First-principles data

formula, space group, lab value, theory, cohesive energy from auxiliary-field quantum Monte Carlo [eV/atom], relative correlation contribution to the cohesive energy [%]
CsAlO2 (caesium aluminate), "Fd-3m, No. 227", -, AFQMC on cohesion (with the RPA's size correction), 5.30, 33.1
Be2GeSiP4, "I-4, No. 82", -, AFQMC on cohesion (with the RPA's size correction), 4.16, 41
wurtzite zinc(II) selenide, -, ZnSe (F-43m): cohesive energy 125 kcal/mol, AFQMC on cohesion (with the RPA's size correction), 2.87, 39
Ba2Sr(PO4)2, "R-3m, No. 166", -, AFQMC on cohesion (with the RPA's size correction), 5.816, 34
palmierite-type Ba3Nb2O8, R-3m, -, AFQMC on cohesion (with the RPA's size correction), 6.369, 39
α-LiMgP, -, -, AFQMC on cohesion (with the RPA's size correction), 3.15, 38
BeGeAsP, "Cc, No. 9", -, AFQMC on cohesion (with the RPA's size correction), 3.81, 45
Ca4NH5, P-3m1, -, AFQMC on cohesion (with the RPA's size correction), 2.95, 32
AgIn3As2S2, P-4m2, -, AFQMC on cohesion (with the RPA's size correction), 3.257, 47
NaCl-type barium monotelluride, -, cohesive energy 707 kJ/mol (heats of formation), AFQMC on cohesion (with the RPA's size correction), 4.233, 29
LiBaP, "P6_3/mmc, No. 194", -, AFQMC on cohesion (with the RPA's size correction), 3.44, 40.1
NaSrP, F-43m, -, AFQMC on cohesion (with the RPA's size correction), 3.02, 40